1. 2H-copper aluminum dioxide, Ta_Cu, 25% Ta doping: r²SCAN (remark: doubtful: differences from other cells or methods may come from unequal k-meshes, smearings or other settings) largest on-site spin moment 0.151 μB
2. ordered W0.625Mo0.375(10-10) surface in R32, #155, 4.1 Å slab: HSE (remark: doubtful: it includes the strain energy of another functional's geometry) surface energy per unit area 3.58 J/m2
3. Ga6Nb4TiHf in C2/m, #12: r2SCAN+SOC (remark: doubtful: it includes the strain energy of another functional's geometry) formation energy referenced to the Cmmm phases of TiNb2Ga3 and HfNb2Ga3 6.670 meV atom⁻¹
4. Ti3Se4 in P63/m, #176, Zr_Ti, 1-in-12 replacement: GGA-PBEsol (remark: doubtful: the average over energy may be far from the value at the Fermi level itself, and can even change the other way) density of states within about 0.4 eV of the Fermi energy 0.554 states/eV per atom